Calculated properties

an O vacancy near the interface of nitrided SiO2 on the polar faces of 4H-SiC (1.5 Å into the amorphous SiO2 from interface 2, the C face, (000-1), of 4H-SiC against nitrided SiO2, at a site bonded to 2 Si) was studied in HISS (remark: one site in one model; a metastable level in HSE06; the same calculation in HSE06 missed its lab check), where its (+2/+1) charge transition level above the VBM of 4H-SiC equals 1.05 eV and its (+1/0) charge transition level above the VBM of 4H-SiC equals 0.71 eV.